Computed values

formula & space group & case & method & result \\
\hline
Ti2InGa & P4/mmm & - & GGA-PBEsol & ρλ figure of merit for basal-plane transport 9.172 10⁻¹⁶ Ω m²; (ρλ)_c 38.30 10⁻¹⁶ Ω m² \\
LaAuNiZn & R3m & - & r²SCAN & ρλ figure of merit for basal-plane transport 11.44 10⁻¹⁶ Ω m²; (ρλ)_c 18.95 10⁻¹⁶ Ω m² \\
PtPd2Li & P4/mmm & - & r²SCAN & ρλ figure of merit for basal-plane transport 8.987 10⁻¹⁶ Ω m²; (ρλ)_c 6.860 10⁻¹⁶ Ω m² \\
MgNiIn & I4mm & - & r²SCAN & ρλ figure of merit for basal-plane transport 10.59 10⁻¹⁶ Ω m² \\
PdInSb & P3m1 & - & GGA-PBEsol & ρλ figure of merit for basal-plane transport 8.136 10⁻¹⁶ Ω m²; (ρλ)_c 15.12 10⁻¹⁶ Ω m² \\
3C-Ag & - & +1.6% uniaxial strain along [111], other dimensions held & GGA-PBEsol & ρλ figure of merit for basal-plane transport 8.435 10⁻¹⁶ Ω m²; (ρλ)_c 8.520 10⁻¹⁶ Ω m²; E$_{strained}$ − E$_{unstrained}$ 2.317 meV atom⁻¹; uniaxial stress (+ tensile, − compressive) 2.899 GPa \\
NbRu5 & P-62m & - & GGA-PBEsol & ρλ figure of merit for basal-plane transport 8.487 10⁻¹⁶ Ω m²; (ρλ)_c 5.809 10⁻¹⁶ Ω m²; VRH Poisson's ratio 0.272; v$_{L}$ (polycrystal) 6.669 km/s; aggregate shear-wave velocity V$_{S}$ 3.734 km/s; Debye temperature from elastic constants 513.6 K \\
Mg$_{2}$NbCu$_{3}$ & P4/mmm & - & GGA-PBEsol & ρλ figure of merit for basal-plane transport 8.020 10⁻¹⁶ Ω m²; (ρλ)_c 29.24 10⁻¹⁶ Ω m²; VRH Poisson's ratio 0.308; v$_{L}$ (polycrystal) 5.070 km/s; aggregate shear-wave velocity V$_{S}$ 2.670 km/s; Debye temperature from elastic constants 362.3 K \\
ZrIrCuZn & I-4m2 & - & r²SCAN & ρλ figure of merit for basal-plane transport 19.35 10⁻¹⁶ Ω m²; (ρλ)_c 17.29 10⁻¹⁶ Ω m² \\
SiZrCN & R3m & on the lattice of AlZrCN & GGA-PBEsol & ρλ figure of merit for basal-plane transport 12.85 10⁻¹⁶ Ω m²; (ρλ)_c 9.836 10⁻¹⁶ Ω m² \\
Ti$_{2}$V$_{2}$Pt & I4/mmm & - & GGA-PBEsol & ρλ figure of merit for basal-plane transport 7.551 10⁻¹⁶ Ω m²; (ρλ)_c 17.05 10⁻¹⁶ Ω m²; VRH Poisson's ratio 0.352; v$_{L}$ (polycrystal) 5.428 km/s; aggregate shear-wave velocity V$_{S}$ 2.597 km/s; Debye temperature from elastic constants 357.1 K \\
Hf$_{2}$TaAl & P4/mmm & - & r²SCAN & ρλ figure of merit for basal-plane transport 15.27 10⁻¹⁶ Ω m²; (ρλ)_c 9.378 10⁻¹⁶ Ω m² \\